| crystal | case | theory | remark | result |
|---|---|---|---|---|
| β-Si3N4(0001) with surface Si-H and NH densities of 6.0 and 6.0 nm⁻² | etch step (*N)2(*NH)SiH + HF(g) + H2O(g) → (*N)(*NH)SiHF + *NH + H2O(g) (HF breaking the Si-N back bond (to *N), with H2O as the proton's relay), computational cell spanning 1.50 nm² in the surface plane | HSE06-D3(BJ)//r²SCAN+rVV10 | r2SCAN+rVV10 missed its lab check on barriers | forward barrier from the adsorbed state 1.03 eV; transition-state energy minus the sum of the isolated reactant energies 0.08 eV; backward activation energy E_a,b (adsorbed products as reference) 0.29 eV |
| a-Y2O3 | reaction Y-O + H2 → Y-H + H-O of one molecule with one Y-O bond, one bond chosen for a low-lying TS, d(Y–O) = 2.32 Å, ∠Y–O–Y = 96° and 131° from this bond, 6 O on the attacked Y, 3 Y on the leaving O | rev-vdW-DF2 on r²SCAN+rVV10 geometries | barely checked against measurements; a learned potential made the glass; other bonds change too; probably about 0.2 eV too low, to judge by coupled cluster on molecules; the search is unsure in glasses with a metal; includes the molecule's move from another atom, where it may react more easily | transition-state energy above the molecule's lowest state beside the bond 0.11 eV |
| bare α-quartz SiO2(0001), closed by siloxane bridges | reaction SiH2(NEt2)2 → SiH2(NEt2)* + NEt2* (dissociative adsorption), 1.44 nm² cell | HSE06-D3(BJ)//r²SCAN+rVV10 with a ωB97M-V cluster correction | r2SCAN+rVV10 missed its lab check on barriers; may be largely strain; the saddle may be that of another motion | forward barrier from the adsorbed state 3.61 eV; energy of the activated complex with the isolated reactants taken as zero 2.92 eV; effective activation barrier E_eff (maximum height of any state above any preceding state) 3.61 eV |
| Ge(111) with a single hydrogen atom chemisorbed on each first-layer germanium atom | etch step (*Ge)Ge(OH)3 + H2O(g) → *GeH + Ge(OH)4(g) (H2O breaking the last Ge-Ge back bond; once the site has reacted with 2 H2O), computational cell spanning 1.25 nm² in the surface plane | HSE06-D3(BJ)//r²SCAN+rVV10 | r2SCAN+rVV10 missed its lab check on barriers | forward barrier from the adsorbed state 1.63 eV; transition-state energy minus the sum of the isolated reactant energies 1.16 eV |
| otherwise hydrogen-terminated Si(110) surface | reaction PH2* + H* → PH* + H2(g) (elimination from an adsorbed fragment; the group's H leaves with the other site's H) at two bonded surface atoms (Ge-PH2 and Ge-H), calculated in a cell of 1.25 square nanometers | r²SCAN+rVV10 | not checked against measurements | E_a 2.08 eV; maximum rise in energy from any state to a later one on the full reaction and desorption profile 2.08 eV |
| B- and P-doped silica glass with B:P:Si = 3:2:14 (simulated as Si28B6P4O75) | reaction Si-O + CH3OH → Si-OCH3 + H-O of one molecule with one Si-O bond, local geometry of one 1.66 Å bond selected for an energetically low transition state: target Si linked to 4 O, outgoing O to 1 P and 1 Si at 123° relative to the reacting bond | r²SCAN+rVV10 | barely checked against measurements; the glass is a bond-switching model; other bonds change too; probably about 0.2 eV too low, to judge by coupled cluster on molecules; a higher saddle may lie on the way | transition-state energy above the molecule's lowest state beside the bond 0.64 eV |
| otherwise H-passivated Ge(111) surface | reaction Cl* + H* → HCl(g) (recombinative desorption) at two neighbouring top atoms (Ge-Cl and Sn-H), cell cross-section 1.25 nm² parallel to the surface | rev-vdW-DF2//r²SCAN+rVV10 | r2SCAN+rVV10 missed its lab check on barriers; no saddle was found | activation energy E_a 1.53 eV |
| pristine amorphous Al2O3 | etch step PF3(g) → F (on 1 Al) + PF2 (on 1 O) (PF3 breaking its P-F bond), computational cell spanning 1.11 nm² in the surface plane | rev-vdW-DF2//r²SCAN+rVV10 | not checked against measurements; one patch of a glass that a learned potential made | forward barrier from the adsorbed state 0.06 eV; transition-state energy minus the sum of the isolated reactant energies -0.64 eV; energy barrier for the reverse reaction 1.39 eV |
| rutile TiO2(110), clean surface | reaction AlMe3 → AlMe2* + Me* (dissociative adsorption), cell cross-section 1.15 nm² parallel to the surface | RPBE//r²SCAN+rVV10 | r2SCAN+rVV10 missed its lab check on barriers; a barrierless path may exist; sensitive to the slab's thickness | E_a (relative to the adsorbed state) 0.58 eV; ΔE‡ measured from the infinitely separated reactants 0.52 eV |
| F/Si(100)-(2×1) with F-Si-Si-F dimers | etch step (*O)(*Si)(*SiF)SiF + HF(g) → (*O)(*Si)SiF2 + *SiHF (HF breaking the Si-Si dimer bond; O inserted in one of its back bonds), computational cell spanning 1.18 nm² in the surface plane | rev-vdW-DF2//r²SCAN+rVV10 | r2SCAN+rVV10 missed its lab check on barriers | forward barrier from the adsorbed state 1.52 eV |
| Pd(111) at a terrace loading of 1.0 F/nm² | etch step *Pd + *F → PdF(g) (the Pd is an adatom, and takes F from the terrace), simulation cell with a 1.05 nm² cross-section parallel to the surface | r²SCAN+rVV10 | not checked against measurements; a higher saddle may lie on the way; r2SCAN+rVV10's magnetism here may be an artefact | energy barrier 0.12 eV; transition-state energy relative to the adsorbed products 0.21 eV |
| hydroxylated bixbyite In2O3 (111) bearing 3.4 bridging OH/nm² | reaction O-H* + ZrCl4 → O-ZrCl3* + HCl (first ligand exchange), calculated in a cell of 1.78 square nanometers | HSE06-D3(BJ)//r²SCAN+rVV10 | r2SCAN+rVV10 missed its lab check on barriers; no saddle was found | forward barrier from the adsorbed state 2.09 eV |
| GaN(0001) with F at three quarters of a monolayer relative to the top Ga layer | etch step *GaF2 + HF(g) → *GaF2-F + H (on 1 N) (HF splitting its H-F bond), simulation cell with a 1.05 nm² cross-section parallel to the surface | rev-vdW-DF2//r²SCAN+rVV10 | not checked against measurements; the polar slab has an unscreened field | activation energy E_a, referenced to the adsorbed state 1.50 eV; relative energy of the transition state, with the separated reactants as zero 0.47 eV |
| pristine Cu(111) surface | reaction NMe2* → MeN=CH2* + H* (ligand's decomposition on a metal; following HNMe2 → NMe2* + H), cell cross-section 0.88 nm² parallel to the surface | RPBE//r²SCAN+rVV10 | - | activation energy E_a 1.00 eV; activation energy for the back reaction 0.97 eV |
| a-La2Si2O7 | reaction Si-O + H2S → Si-SH + H-O of one molecule with one Si-O bond, one typical bond, r = 1.66 Å, θ(Si–O–Si) = 118°, nearest neighbors of attacked Si: 4 O, of leaving O: 2 Si | r²SCAN+rVV10 | barely checked against measurements; a learned potential made the glass; other bonds change too; probably about 0.2 eV too low, to judge by coupled cluster on molecules; the search is unsure in glasses with a metal; the highest of 2 saddles; includes the molecule's move from another atom, where it may react more easily; a higher saddle may lie on the way | transition-state energy above the molecule's lowest state beside the bond 1.01 eV |
| clean InP(110) | reaction WF6 → WF5* + F* (dissociative adsorption), cell cross-section 1.47 nm² parallel to the surface | r²SCAN+rVV10 | this method missed its lab check on barriers | E_a (relative to the adsorbed state) 0.89 eV; ΔE‡ measured from the infinitely separated reactants 0.03 eV; activation energy for the back reaction 0.50 eV; ΔE‡_overall, largest rise from any state to a subsequent one 0.89 eV |
| clean GaP(110) | etch step *GaCl + HCl(g) → *GaCl-Cl + H (on 1 P), where Cl is shared with Ga (HCl splitting its H-Cl bond; once the site has reacted with 1 HCl), simulation cell with a 1.25 nm² cross-section parallel to the surface | HSE06-D3(BJ)//r²SCAN+rVV10 | not checked against measurements; a higher saddle may lie on the way; the saddle covers only a later part of the step | barrier height measured from the initial state of the reaction path 1.20 eV; relative energy of the transition state, with the separated reactants as zero -0.46 eV |
| clean TiN(100) | reaction H2S → SH* + H* (dissociative adsorption), cell cross-section 1.16 nm² parallel to the surface | RPBE//r²SCAN+rVV10 | r2SCAN+rVV10 missed its lab check on barriers; its electronic state is in doubt | E_a (relative to the adsorbed state) 0.22 eV; ΔE‡ measured from the infinitely separated reactants 0.19 eV; activation energy for the back reaction 0.33 eV |
| a-ZrSiO4 | reaction Si-O + NH3 → Si-NH2 + H-O of one molecule with one Si-O bond, one typical bond, r = 1.64 Å, θ(Si–O–Si) = 120°, nearest neighbors of attacked Si: 4 O, of leaving O: 2 Si | rev-vdW-DF2 on r²SCAN+rVV10 geometries | barely checked against measurements; a learned potential made the glass; other bonds change too; probably about 0.2 eV too low, to judge by coupled cluster on molecules; the search is unsure in glasses with a metal; the highest of 2 saddles; includes the molecule's move from another atom, where it may react more easily | transition-state energy above the molecule's lowest state beside the bond 2.35 eV |
| a-Hf2Si2O5N2 | reaction Si-O + HBr → Si-Br + H-O of one molecule with one Si-O bond, for the bond with the lowest-energy transition state found | r²SCAN+rVV10 | barely checked against measurements; a learned potential made the glass; probably about 0.2 eV too low, to judge by coupled cluster on molecules; the search is unsure in glasses with a metal; the molecule may have easier ways to react; the attacked bond doesn't fully break; includes the molecule's move from another atom, where it may react more easily | transition-state energy above the molecule's lowest state beside the bond 0.41 eV |
| a-Si2N2O slab carrying 1.7 NH2, 3.4 OH and 3.4 NH per nm² of surface | etch step (*N)(*O)2Si(NH2) + HF(g) + NH3(g) → (*O)2SiF(NH2) + *NH + NH3(g) (HF breaking the Si-N back bond, with NH3 as the proton's relay), Si center, neighbors before reaction O (1.63 Å), O (1.64 Å), N (1.71 Å) and N (1.72 Å), scission of the 1.72 Å bond, 1.18 nm² cell | r²SCAN+rVV10 | this method missed its lab check on barriers; a higher saddle may lie on the way; a proton is already shared or passed in the adsorbed state; its edge-sharing tetrahedra may be unusually reactive; one patch of a glass that a learned potential made; one site of one small amorphous model; other bonds change too; the surface is metastable, as it has a lower form | forward barrier from the adsorbed state 1.29 eV |
| amorphous AlOF | ligand transfer F* + NbCl5 → Cl* + NbFCl4, which hands Cl to a top Al atom (originally bonded to 4 F and 2 O), simulation cell with a 1.39 nm² cross-section parallel to the surface | rev-vdW-DF2//r²SCAN+rVV10 | r2SCAN+rVV10 missed its lab check on barriers; a higher saddle may lie on the way; a lower path may exist; one site of one small amorphous model; the barrier may be largely the molecule's release from another site; the starting site has a lower form | activation energy E_a, referenced to the adsorbed state 1.33 eV; relative energy of the transition state, with the separated reactants as zero -0.07 eV; transition-state energy relative to the adsorbed products -0.02 eV; effective activation energy E_a,eff (largest uphill climb from any state to a later one, desorption included) 1.51 eV |
| amorphous GeSe | reaction Ge-Se + CH3OH → Ge-OCH3 + H-Se of one molecule with one Ge-Se bond, at the bond with the lowest transition state found | r²SCAN on r²SCAN+rVV10 geometries | barely checked against measurements; a learned potential made the glass; probably about 0.2 eV too low, to judge by coupled cluster on molecules; a higher saddle may lie on the way | transition-state energy above the molecule's lowest state beside the bond 1.29 eV |
| clean GaAs(111)A-2×2 | reaction Ga(C2H5)3(g) → Ga(C2H5)2* + C2H5* (dissociative adsorption; Ga(C2H5)2 goes to the As atom and C2H5 to the Ga atom) at two bonded surface atoms (bare Ga and bare As), 1.66 nm² cell | RPBE//r²SCAN+rVV10 | r2SCAN+rVV10 missed its lab check on barriers | E_a (relative to the adsorbed state) 0.30 eV; ΔE‡ measured from the infinitely separated reactants 0.74 eV; activation energy for the back reaction 0.66 eV; ΔE‡_overall, largest rise from any state to a subsequent one 0.74 eV |